Simulation summary

At the hybrid DFT (HSE06) level, a sulfur substitutional adjacent to a sulfur substitutional in diamond (carbon) (charge +1, spin 1/2, about C2h symmetry, nucleus: C with 3 C at 1.51 to 1.55 Å and 1 S at 1.73 Å, 1.73 Å from the atom with the most spin, mean of 4 alike) shows a principal ¹³C hyperfine value (smallest in size) of 96.0 MHz, a principal ¹³C hyperfine value (middle in size) of 97.1 MHz, a principal ¹³C hyperfine value (largest in size) of 126 MHz and a core-polarization part of the isotropic ¹³C hyperfine coupling of -8.68 MHz.
According to hybrid DFT (HSE06), germanium incorporated on the silicon sublattice adjacent to oxygen incorporated on the carbon sublattice in 4H-silicon carbide (P6_3mc, No. 186) (4H polytype, charge +1, spin 1/2, on the hexagonal site of C and the quasi-cubic site of Si, about Cs symmetry, nucleus: C with 4 Si at 1.87 to 1.89 Å, 4.64 Å from the atom with the most spin) has a principal ¹³C hyperfine value (smallest in size) of 15.7 MHz, a principal ¹³C hyperfine value (middle in size) of 15.8 MHz, a principal ¹³C hyperfine value (largest in size) of 20.7 MHz and a core-polarization part of the isotropic ¹³C hyperfine coupling of -1.39 MHz.